DFT results

Q: What does DFT-PBE give for PbMg2 (Fm-3m, No. 225)?
A: The a is 6.915 Å, the ρ is 5.138 g/cc and the mean nearest-neighbour (NN) spacing is 2.994 Å.
As measured, it has a = 6.836 Å (antifluorite, 298 K) and a density of 5.1 g/cm³ (antifluorite).

Task: estimate the DFT-PBE result for InSc2N3 (P-3m1, No. 164).
Answer: total (electronic + ionic) dielectric constant 49.9

Task: estimate the DFT-r2SCAN result for In4B4As3Sb5 (Pmm2, No. 25) (uniaxially strained by -0.75% along [100]).
Answer: volume 23.8 Å³ per atom

Q: What does DFT-PBEsol give for a sheet of HfVS4 (+0.8% uniaxial strain in its plane, at right angles to a shortest lattice vector)?
A: The a is 3.388 Å, the b-axis lattice constant is 5.937 Å, the mean nearest-neighbour (NN) spacing is 2.402 Å, the vertical distance between the top and bottom atoms is 2.950 Å, the shortest S–neighbor distance in the first coordination shell is 2.378 Å and the largest S–ligand distance in the first coordination shell is 2.508 Å.

Q: What does DFT-PBEsol give for Pb2TiReO6 (Fm-3m)?
A: The DOS within ~0.2 eV of EF is 0.423 states/eV per atom.

Task: estimate the DFT-PBEsol result for Ti4CdP4S (I4/mmm, No. 139) (at 4 GPa).
Answer: a 8.468 Å, lattice parameter c 4.922 Å, ρ 4.327 g/cc, mean nearest-neighbour (NN) spacing 2.387 Å, shortest S–neighbor distance in the first coordination shell 2.461 Å and largest S–ligand distance in the first coordination shell 2.589 Å

Q: What does rigid-ion Morse (force field) give for ordered Sn0.5Ge0.5O2 (Cmmm, No. 65) (uniaxially strained by +0.5% along [100])?
A: The strain energy per atom is 0.308 meV per atom and the applied uniaxial stress (σ > 0 for tension) is 1.855 GPa.

Q: What does PBE+D3 give for Al2CS (R3m) (-1.2% biaxial strain in the (0001) plane) (remark: doubtful)?
A: The direction-averaged hole mass mh (harmonic mean) is 0.492 m0.

Task: estimate the DFT-PBE result for Sn5PbBa4O15 (P4/mmm, No. 123) ((001) plane strained biaxially by -1%).
Answer: volume 14.4 Å³ per atom

Q: What does MACE-MPA-0 (machine-learned potential) give for Ge3Cd3STe5 (Pmmm, No. 47)?
A: The volume is 26.9 Å³ per atom.

Q: What does PET-OMat-S (machine-learned potential) give for PdNi3Si4 (Pm)?
A: The volume is 12.9 Å³ per atom.

Q: What does rev-vdW-DF2 give for ScBN2 (P-3m1, No. 164)?
A: The minimum optical phonon frequency ω_min at the Γ point (imaginary modes negative) is -64.80 cm-1.

Q: What does GW (G0W0 from PBE) give for Hf2ScNaO6 (I-42m, No. 121) (at 16 GPa)?
A: The calculated band-gap energy is 5.32 eV.

Task: estimate the DFT-r2SCAN result for FeIrMg3O6 (R-3c, No. 167).
Answer: largest atomic spin magnetic moment 4.020 μB

Task: estimate the SevenNet-0 (machine-learned potential) result for stannite CoCu2SiS4 ((001) plane strained biaxially by -0.8%).
Answer: strain energy per atom 0.369 meV per atom and average in-plane stress (tensile positive) -0.416 GPa

Q: What does DFT (LDA) give for Ni4N (P-43m, No. 215) (remark: doubtful: it includes the strain energy of another functional's geometry)?
A: The formation enthalpy is 0.11 eV/atom.